DFT results

[optB88-vdW] RuSb₃Zr₅ (space group P6₃/mcm, No. 193), neutral ruthenium vacancy defect, relative to the pure elements, supercell of 36 atoms (remark: doubtful: it includes the strain energy of another functional's geometry): E_form = 0.47 eV